{"compound": "H2O2 on clean β-Si3N4(0001)", "system": "molecularly adsorbed at 0.67 per nm²", "method": "r2SCAN+rVV10", "remark": "the surface is metastable, as it has a lower form; at best metastable, as a reacted form is lower in r2SCAN+rVV10", "shortest adsorbate–surface O–Si distance [angstrom]": 1.81, "shortest donor-H-to-acceptor distance in O-H···N hydrogen bonds from the adsorbate [angstrom]": 1.58, "largest change in d(O–H) from the free to the adsorbed molecule [angstrom]": 0.067, "largest Δd(O-O) on adsorption [angstrom]": 0.002}
{"compound": "an As vacancy near the interface of pseudomorphic Al0.25Ga0.75As on GaAs(001)", "system": "5.0 Å into the Al0.25Ga0.75As from interface 1, at a site bonded to 1 Al + 3 Ga", "method": "TASK", "remark": "one site in one model; shallow levels aren't counted; the defect moves or rebonds away from this site; includes a wider rearrangement of the stack", "energetically favoured charge state with E_F at the top of the GaAs valence band [e]": 1, "stable charge q at the GaAs conduction-band edge Fermi level position [e]": -3}
{"compound": "gas-phase silylation Pt(MeCp)(CH3)3 + Si2Cl6 → Pt(SiCl3)(MeCp)(CH3)2 + SiCl3CH3", "method": "PW6B95-D3(BJ)//ωB97X-D3(BJ)", "remark": "not checked against measurements", "reaction enthalpy ΔH_r (298 K) [kJ mol⁻¹]": -172.3}
{"compound": "non-crystalline In–Ga–Zn oxide with [In]:[Ga]:[Zn] = 2:3:1", "system": "O atom (bonded to 2 In and 2 Ga; 1.92 Å from the defect) at an O vacancy with one H 6.0 Å away (charge -1; as H on metal; the missing O was bonded to 1 In and 2 Ga; the metals nearest to the vacant site are In at 2.0 Å, Zn at 2.3 Å, Ga at 2.5 Å, Ga at 3.0 Å and In at 3.1 Å)", "method": "DFT-r2SCAN", "remark": "such values missed their lab check; a learned potential made the glass; it may ionize in a larger cell; metals trap two of the electrons, and in HSE06 such forms are almost never as stable as charge +1; the sign means little, as η is near 1", "¹⁷O quadrupole coupling C_Q (eQV_zz/h) [MHz]": 3.02, "EFG tensor asymmetry": 0.97}
{"compound": "HfZrO4", "space_group": "Pc", "system": "O-site N, 2Hf+1Zr-coordinated O site (mean 2.11 Å), net spin polarization 1 μB in the 0 charge state and 0 μB in the -1 charge state, -1 state taken in its metastable configuration", "method": "DFT-HSE06", "remark": "one charge is never the lowest (negative U); the host also self-traps holes; such barriers missed their lab check, and real ones can be far lower", "Marcus barrier for hole capture in charge state -1 [eV]": 0.22}
{"compound": "a (100) superlattice of anatase TiO2 and SnO2", "system": "3 and 1 cation planes in turn, stress-free, space group Pmma", "method": "r2SCAN+rVV10", "remark": "not checked against measurements", "mean distance between titanium and its coordinating neighbours [angstrom]": 1.954, "shortest Ti–X bond (X = any bonded atom) [angstrom]": 1.895, "effective coordination number of Ti": 5.9, "maximum displacement of titanium atoms from their ideal sites [angstrom]": 0.09, "mean distance between tin and its coordinating neighbours [angstrom]": 2.024, "shortest Sn–X bond (X = any bonded atom) [angstrom]": 1.988}
{"compound": "amorphous indium-gallium oxide (2:1 In:Ga)", "system": "O atom (bonded to 4 In; 2.44 Å from the defect) at an O vacancy (charge +2; the missing O was bonded to 3 In and 1 Ga; nearest metals Ga at 1.8 Å, In at 2.1 Å, In at 2.1 Å, In at 2.6 Å and Ga at 3.8 Å)", "method": "LAK on r2SCAN geometries", "remark": "such values missed their lab check; a learned potential made the glass; includes a lasting rearrangement of the glass", "¹⁷O quadrupole coupling C_Q (eQV_zz/h) [MHz]": -1.58}
{"compound": "wurtzite ZnO", "system": "Zn-site Pt, M_tot = 1 μ_B at q = +1, M_tot = 0 μ_B at q = 0", "method": "r2SCAN + one-dimensional multiphonon theory with HSE06 coupling", "remark": "the spin is unsure; such values missed their lab check badly, and real capture can be far faster", "direct nonradiative multiphonon electron capture cross section at T = 300 K, initial charge state +1 [cm²]": 4.6e-15}
{"compound": "Co substituting for one Ru atom at a depth of 0.3 Å in Ru(10-11)", "method": "rev-vdW-DF2", "height h of Co above the top atoms of the bare surface [angstrom]": -0.40, "Δr(Co) relative to the lattice site [angstrom]": 0.10, "shortest Co–Ru distance [angstrom]": 2.56, "Bader net atomic charge Q(Co) [e]": 0.07, "change in the slab's magnetic moment [μB]": 0.9, "max. host atom displacement [angstrom]": 0.05}
{"compound": "SiO2-on-GaN heterostructure with (1-100) substrate orientation", "system": "N vacancy with added 2 H (charge +1; 0.3 Å into the amorphous SiO2 from the interface; nearest its centre are H at 1.5 Å, O at 1.5 Å and H at 2.1 Å) in a stack", "method": "PBEsol on HSE06 geometries", "remark": "atoms' shifts narrowly missed their lab check; one small model of the interface; atoms move off their sites; a lower structure may be missing", "defect-induced initial-state O 1s core-level shift for one atom 3.6 Å from the defect center [eV]": 0.48, "defect-induced initial-state O 1s core-level shift for one atom 3.8 Å from the defect center [eV]": 1.36, "defect-induced initial-state N 1s core-level shift for one atom 3.9 Å from the defect center [eV]": 0.76, "defect-induced initial-state Ga 2p core-level shift for one atom 3.9 Å from the defect center [eV]": 1.55, "defect-induced initial-state O 1s core-level shift for one atom 4.7 Å from the defect center [eV]": 0.53, "defect-induced initial-state N 1s core-level shift for one atom 4.7 Å from the defect center [eV]": 0.19}
{"compound": "luzonite Ga3AlAs4", "system": "Cl interstitial defect, alloy with ordered site occupancies", "method": "DD-RSH-CAM", "remark": "a lower state may be missing; this method missed its lab check", "ε(+/−) − E_v [eV]": 1.01, "E_c − ε(+/−) [eV]": 0.88}
{"compound": "monoclinic HfO2", "system": "Hf-site Lu adjacent to Hf-site Ti, most stable geometry for each charge state", "method": "DFT-HSE06", "remark": "the supercell may bias an open shell's anisotropy; not checked against measurements", "variation in defect formation energy with Fermi level at the top of the valence band, charge state +1, isotropic volume change of -1.5% [meV]": -6, "variation in defect formation energy with Fermi level at the top of the valence band, charge state +1, isotropic volume change of +1.5% [meV]": -21, "E_form(ε_biax = -2%) − E_form(ε_biax = 0), (001) plane, q = +1, E_F = E_V [meV]": 30, "E_form(ε_biax = +2%) − E_form(ε_biax = 0), (001) plane, q = +1, E_F = E_V [meV]": -123, "ΔE^f (q = +1, E_F = E_v, σ ∥ [100], ε = -1%) [meV]": 13, "ΔE^f (q = +1, E_F = E_v, σ ∥ [100], ε = +1%) [meV]": -24}
{"compound": "Sr,Ta-codoped polar orthorhombic Hf0.5Zr0.5O2 (Pca2₁) with 3.12% Sr and 6.25% Ta on the cation sites", "system": "zero stress, one Zr15Hf14Ta2SrO64 SQS supercell, coherent switching, oxygen moving across the cation planes, Pbcm pathway", "method": "r2SCAN+rVV10", "mean anion shift relative to the cation sublattice [angstrom]": 0.693, "path-averaged Z* per anion [e]": -2.03}
{"compound": "amorphous indium-gallium oxide (1:5 In:Ga)", "system": "O atom (bonded to 3 Ga; 3.00 Å from the defect) at an O vacancy (charge +2; the missing O was bonded to 3 Ga; nearest metals Ga at 1.7 Å, Ga at 2.1 Å, Ga at 2.2 Å, Ga at 2.5 Å and Ga at 3.3 Å)", "method": "LAK on r2SCAN geometries", "remark": "such values missed their lab check; a learned potential made the glass", "¹⁷O quadrupole coupling C_Q (eQV_zz/h) [MHz]": 5.45}
{"compound": "rutile GeO2", "space_group": "P4_2/mnm", "system": "Ge-site Zn, charge -1, spin 1/2, about D2h symmetry, nucleus: O with 2 Ge at 1.84 to 1.87 Å and 1 Zn at 1.95 Å, 1.95 Å from the atom with the most spin, mean of 4 alike", "method": "r2SCAN on HSE06 geometries", "C_Q(¹⁷O) [MHz]": 8.37, "N↑ − N↓ in the atom's Voronoi cell [electrons]": 0.155}
{"compound": "amorphous indium-zinc oxide (1:2 In:Zn)", "system": "In atom (with a share of the trapped electrons; neighbours O at 2.10, 2.15 and 2.34 Å; nearest metal In at 2.91 Å; 3.73 Å from the defect) at interstitial H (charge -1; as a hydroxyl; nearest metals Zn at 2.4 Å, In at 2.5 Å, Zn at 2.6 Å, In at 2.7 Å and Zn at 2.7 Å)", "method": "DFT-r2SCAN", "remark": "not checked against measurements; a learned potential made the glass; it may ionize in a larger cell; metals trap two of the electrons, and in HSE06 such forms are almost never as stable as charge +1; without the cell's charged background, about 0.2 eV higher per unit of positive charge; with the core hole its sign may differ", "In 1s XPS binding energy shift (initial-state approximation) referenced to the mean of all In sites in the defect-free film [eV]": 0.43, "In 1s binding energy shift without final-state effects, relative to the same atom in the absence of the defect [eV]": 0.08}
{"compound": "surface reaction SiH3Cl_ad → SiH3_ad + Cl_ad on Si-terminated NbSi2(10-12) in the presence of 6.5 coadsorbed Br per nm²", "system": "A = 1.53 nm²", "method": "harmonic transition-state theory on RPBE//rev-vdW-DF2", "remark": "the surface itself rearranges; only an estimate, as no saddle converged", "lg(k_rev/s⁻¹) at 300 °C, site-normalised, unit coverages": 5.8, "log₁₀ of the reaction probability per gas-surface collision at 300 °C, without blocking by the layer": -20.7}
{"compound": "CH3CH2CH2(ads) → CH3CHCH2(ads) + H(ads) on CoSi2(110) with mixed Co/Si termination", "method": "RPBE//rev-vdW-DF2", "activation barrier relative to the adsorbed reactant [eV]": 0.78}
{"compound": "HBr on the clean WC(0001) surface, W-terminated", "system": "molecularly adsorbed at 1.14 per nm²", "method": "r2SCAN+rVV10", "remark": "at best metastable, as a reacted form is lower in r2SCAN+rVV10", "Bader charge on the adsorbate (net, positive for electron loss) [e]": -0.01, "work function change upon adsorption [eV]": -0.64}
{"compound": "alpha-cristobalite SiO2 (101) surface carrying 4.9 × 10¹⁴ single silanols/cm²", "system": "band of the torsion of OH bonded to Hf (one mode per cell) at the reacting site after the step Hf-O-H* + Ti(OMe)4 → Hf-O-Ti(OMe)3* + MeOH (earlier: HfCl4 binds at O-H and loses Cl as HCl, then H2O replaces the grafted group's Cl with OH, releasing HCl (three times)), simulation cell of 1.6 nm²", "method": "DFT-PBEsol", "remark": "such values missed their lab check in r2SCAN+rVV10; the product may have lower forms; less sure, as it couples to atoms that were held", "harmonic frequency [cm⁻¹]": 367}
{"compound": "gas-phase dissociative electron attachment e⁻ + InMe3(C2H4) → InMe2(C2H4)⁻ (as loosely held pieces) + CH3", "method": "r2SCAN-D4//ωB97X-D3(BJ)", "remark": "not checked against measurements", "thermochemical threshold at 0 K [eV]": 1.39}
{"compound": "CH2CH2OH adsorbed on Mo(110) precovered with 5.3 I per nm²", "system": "1.12 nm² cell", "method": "rev-vdW-DF2", "remark": "this method missed its lab check on clean surfaces", "formation energy referenced to gas-phase CH4, H2O and H2 [eV]": 1.62, "change in E_ads with respect to the pristine surface (positive = less strongly bound) [eV]": 0.73}
{"compound": "amorphous indium-zinc oxide (1:5 In:Zn)", "system": "O atom (of those within 4 Å) whose 1s level changes most at an O vacancy (charge +2)", "method": "r2SCAN with half a core hole", "remark": "such values missed their lab check; a learned potential made the glass; some sites aren't minima in HSE06; some sites include a lasting rearrangement of the glass", "ΔE_onset at the O K absorption edge (same atom, with defect minus without), mean over the 3 sites with 2 In + 2 Zn coordination [eV]": -0.20, "ΔE_onset at the O K absorption edge (same atom, with defect minus without), mean over the 11 sites with 1 In + 3 Zn coordination [eV]": -0.46, "ΔE_onset(O K-edge), defect minus pristine at the same atom, mean of 9 sites bonded to 4 Zn [eV]": 0.09, "shift in the centre of gravity of the O K-edge absorption with respect to the same atom in the absence of the defect, mean across 25 sites [eV]": -0.16, "O K-edge XANES centroid shift vs. the same atom without the defect (min of 25 sites) [eV]": -0.81, "maximum signed shift among 25 sites of the O K-edge NEXAFS centroid from that of the same atom in the defect-free cell [eV]": 0.32}
{"compound": "zinc-blende GaAs", "space_group": "F-43m", "system": "Pt on Ga's site, charge -2, spin 1/2, about Cs symmetry, nucleus: As with 4 Ga at 2.45 to 2.48 Å, 6.26 Å from the atom with the most spin, mean of 2 alike", "method": "DFT-HSE06", "remark": "the isotropic part lacks core polarization; in a test radical the isotropic part was over 25% off the all-electron value", "⁷⁵As principal hyperfine coupling constant of smallest magnitude [MHz]": 41.1, "principal HFCC A(⁷⁵As), intermediate in magnitude [MHz]": 42.0, "largest-magnitude principal value of the ⁷⁵As hyperfine tensor [MHz]": 64.8}